Compound  Symmetry  Theory  Atomic volume [Å³/atom]
HfTi3N4  I4/mmm  DFT-PBEsol  9.9